crystal	symmetry	method	result
La5AgTi2O7S5	Pnma, #62	r²SCAN with spin–orbit coupling	valence spin splitting 0.00 meV; valence spin splitting coefficient α 0.00 eV Å; conduction spin splitting 0.00 meV; conduction spin splitting coefficient α 0.00 eV Å
Ti3Nb3Ge2Si	P-62m, #189	r2SCAN	wavelength (dip in reflectance) 440 nm; reflectance (dip in reflectance) 41 %